According to GFN1-xTB (tight binding), a neutral W vacancy in W in Im-3m (32-atom cell, from the pure elements) has a defect formation energy of 1.15 eV. In the lab, W (Im-3m) shows a vacancy formation energy of 4 eV (positron annihilation).